DFT results

β-Ga2O3, oxygen-site phosphorus (PO), charge -1, on the O site with 3 Ga at 1.84 to 1.94 Å by r2SCAN → QTAIM charge of a single Ga atom 3.2 Å away from the defect centre 1.99 e, QTAIM charge of a single O atom 3.3 Å away from the defect centre -1.30 e, QTAIM charge of a single O atom 3.4 Å away from the defect centre -1.31 e
α-GaN, pair made of nitrogen-site sulfur and interstitial fluorine (S_N–F_i), charge 0 by r2SCAN → QTAIM charge of a single Ga atom 1.9 Å away from the defect centre 1.64 e, average net Bader charge of 2 gallium atoms at a distance of 2.2 Å from the defect centre 1.55 e, average net Bader charge of 4 nitrogen atoms at a distance of 2.7 Å from the defect centre -1.59 e, QTAIM charge of a single Ga atom 2.8 Å away from the defect centre 1.70 e, QTAIM charge of a single Ga atom 2.9 Å away from the defect centre 1.70 e, QTAIM charge of a single Ga atom 3.1 Å away from the defect centre 1.63 e
zinc-blende GaAs (F-43m), Sn on Ga's site, charge +1, atom: Ga with 4 As at 2.44 to 2.47 Å, 4.1 Å from the defect by r2SCAN → ground-state q_Bader(Ga) 0.67 e, change in Ga Bader charge relative to the perfect crystal 0.00 e
bare a-InGaZnO4 surface, surface Ga atom (bonded to 3 O, and to Cl of the adsorbate; 1.9 Å below the adsorbate-free surface's top heavy atom) beside reacted SiH2Cl2 (split into ClH2Si (on O and Zn) and Cl (on Ga)), coverage 0.86 per nm² by r²SCAN on r²SCAN+rVV10 geometries (remark: one small patch, and a learned potential made the glass; other products may be lower) → ground-state partial charge on Ga from Bader analysis 1.79 e, Bader charge on Ga in the core-hole state, including the charge of the hole 2.16 e